According to transition-state theory on ωB97M-V//r2SCAN+rVV10, H2O adsorbed on a full inhibitor layer of butyltrihydroxysilane (bound by Si(nBu)(OH)3 + OH* → SiC4H11O3* + H2O; 4.2 per nm²) on a-HfO2 slab with 6.7 surface OH per nm² (lateral cell area 1.19 nm², under 10 Pa of gas) (remark: r2SCAN+rVV10 missed its lab check on layers' densities and losses; one patch of a glass that a learned potential made; the reference surface relaxed to a lower form) has a log₁₀ of the equilibrium fractional surface coverage of the undissociated molecule at 250 °C, reactions excluded of -4.5.
According to transition-state theory on ωB97M-V//r2SCAN+rVV10, tris(methylcyclopentadienyl)yttrium adsorbed on a full inhibitor layer of (dimethylamino)trimethylsilane (bound by SiMe3(NMe2) + H* → SiC3H9* + C2H7N; 2.8 per nm²), less one molecule per cell, on a-SiO2 slab with 4.1 surface OH per nm² (lateral cell area 1.45 nm², under 10 Pa of gas) (remark: not checked against measurements; one patch of a glass that a learned potential made; the slab has a lower form; with estimated vibrations) has a log₁₀ of the equilibrium fractional surface coverage of the undissociated molecule at 250 °C, reactions excluded of -4.8.